Computed values

Q: What does optPBE-vdW give for ordered AlP0.5As0.5 (#115) (ε_[001] = +1.2%, uniaxial)?
A: The volume is 22.4 Å³/atom.